Computed values

r2SCAN+rVV10 gives the neutral Vac(Te) defect in monoclinic BaInAsTe in P2_1/c a net magnetic moment of the vacancy supercell relative to the pristine supercell of 0.00 μB.
r2SCAN+rVV10 gives the neutral Vac(Sb) defect in orthorhombic CrSbSe3 in Pnma a net magnetic moment of the vacancy supercell relative to the pristine supercell of -1 μB.
r2SCAN gives the neutral Vac(Pt) defect in tetragonal Mg32Pt17 in P-4m2 a net magnetic moment of the vacancy supercell relative to the pristine supercell of 0.00 μB.
r2SCAN predicts that the neutral Vac(N) defect in hexagonal Be3TaN3 in P6_3/mmc has a net magnetic moment of the vacancy supercell relative to the pristine supercell of 1 μB.
r2SCAN gives the neutral Vac(N) defect in trigonal Li7ScHf2N6 in P-31m a net magnetic moment of the vacancy supercell relative to the pristine supercell of 0.00 μB.